Computed values

* scandium rhenium silicide (Sc3Re2Si4) (C2/c): DFT-r2SCAN unscreened plasma frequency 1.40 eV, Fermi velocity v_F (rms) 1.64 ×10⁵ m/s, ρ_0 × λ 46.0 ×10⁻¹⁶ Ω m², smallest intraband plasma frequency 1.22 eV, largest principal plasma frequency 1.60 eV, ρ_0λ along the best axis 37.7 ×10⁻¹⁶ Ω m²
* palladium silver sulfide (Pd4AgS) (C2/c): DFT-r2SCAN (ρλ)_max (worst transport axis) 17.1 ×10⁻¹⁶ Ω m²